Rh(CH$_{2}$CHCH$_{2}$)$_{3}$* → Rh(CH$_{2}$CHCH$_{2}$)$_{2}$(CH$_{2}$CHCH)* + H* on Rh(211) precovered with 7.3 CO/nm², surface cell area 1.78 nm²
functional: r2SCAN+rVV10//rev-vdW-DF2
remark: the same calculation in rev-vdW-DF2 missed its lab check on clean surfaces' barriers; the barrier may be too high, as the path starts above the reactants' lowest state; the slab's lower magnetic state isn't used; it binds differently on the clean surface
transition-state destabilisation relative to the clean surface, both energies referenced to the gas (positive = less stable): 2.03 eV

reaction MoO2(acac)2* → MoO2(CH3C(O)CC(CH3)O)(acac)* + H* on Mo(110) precovered with 24.0 B per nm², 1.75 nm² cell, acac: acetylacetonate
functional: rev-vdW-DF2
remark: this method missed its lab check on clean surfaces' barriers; the barrier may be too high, as the path starts above the reactants' lowest state; the search may have missed a lower arrangement of the layer; it binds differently on the clean surface
transition-state destabilisation relative to the clean surface, both energies referenced to the gas (positive = less stable): 4.23 eV

reaction Ir(cod)(Cp)* → Ir(Cp)* + cod* on Ir(111) precovered with 5.6 CO per nm², 1.61 nm² cell, cod: 1,5-cyclooctadiene
functional: rev-vdW-DF2
remark: this method missed its lab check on clean surfaces' barriers; the barrier may be too high, as the path starts above the reactants' lowest state; DFT didn't follow the whole path; the clean surface's value is doubtful
transition-state destabilisation relative to the clean surface, both energies referenced to the gas (positive = less stable): 0.30 eV

H$_{2}$O(ads) → OH(ads) + H(ads) on Ru(0001) with 1.3 nm⁻² of preadsorbed hexafluoroacetylacetonate, 1.59 nm² cell, hfac: hexafluoroacetylacetonate
functional: RPBE//rev-vdW-DF2
remark: the barrier may be too high, as the path starts above the reactants' lowest state; the clean surface's cell may differ in width
transition-state destabilisation relative to the clean surface, both energies referenced to the gas (positive = less stable): 0.06 eV